First-principles data

single Mo adatom at a close-packed step on Mo(110) with 50% Cu in the edge row, at every other site by transition-state theory on r²SCAN+rVV10 (remark: this method missed its lab check on barriers; the adatom is metastable, as it's lower once it enters or rearranges the surface; the slab's magnetism may be an artefact; the added element's arrangement is assumed; the prefactor is assumed, and may be tenfold off) -> exchange-mediated step-descent rate per path, 25 °C 8.5e+07 s⁻¹, exchange-mediated step-descent rate per path, 100 °C 6.4e+08 s⁻¹, exchange-mediated step-descent rate per path, 250 °C 6.4e+09 s⁻¹, exchange-mediated step-descent rate per path, 400 °C 2.3e+10 s⁻¹
reaction Ti(CH3CH(CH2)CH3)(N(CH3)2)2Cl* + H* → Ti(N(CH3)2)2Cl* + CH3CH(CH3)CH3* on Al-terminated γ-TiAl(110) by optB88-vdW//rev-vdW-DF2 (remark: the same calculation in rev-vdW-DF2 missed its lab check) -> transition-state energy relative to the separately adsorbed reactants 0.91 eV